Calculated properties

[GGA-PBEsol] In2Ga3N5 (I-4m2): formation energy = -0.30 eV/atom
[r2SCAN50+SOC] MgAsPN4 (Cc, No. 9): computed band gap = 7.02 eV
[GGA-PBEsol] Ni6Cu2C (Fm-3m): density of states within about 0.2 eV of the Fermi level = 1.042 states/eV per atom, shear modulus (Hill average) = 75.98 GPa, Young's modulus (Hill average) = 204.6 GPa, elastic constant C11 = 296.1 GPa, elastic constant C12 = 184.5 GPa, elastic constant C44 = 93.47 GPa
[HSE] Cu3PSe4 (P-43m): formation energy = -0.23 eV/atom
[MS-PBEl] SbAlPAs (R3m, No. 160): formation energy = -0.04 eV/atom
[MACE-MPA-0+D3(BJ) (machine-learned potential)] Sr3Bi2Se6 (R-3m, No. 166): bulk modulus = 43 GPa
[HISS] RuCu4 (R-3m, No. 166): computed band gap = 0.00 eV
[r²SCAN] Cu2Zn3 (P-3m1), on the lattice of Cu2Al3: computed band gap = 0.00 eV
[GGA-PBEsol] MgZn5O6 (P-3m1, No. 164), +1% strain applied along the [0001] axis (remark: without LO-TO splitting): highest zone-center phonon frequency = 590 cm-1
[GGA-PBEsol] TiMoNbIr (F-43m): lowest optical phonon at the zone centre (negative if imaginary) = 157.6 cm⁻¹, electron-phonon coupling constant λ = 0.672, electrons' mean free path at 300 K = 7.313 nm
[HSE] Cu2TlBSe4 (I-4): hole mass (harmonic mean over directions) = 0.228 m_e, energy of mixing from CuBSe2 and CuTlSe2 in the I-42d structure = 25.05 meV/atom
[r2SCAN+rVV10] Sc3Co2Pd (P4/mmm, No. 123): net magnetic moment = 0.15 μB/atom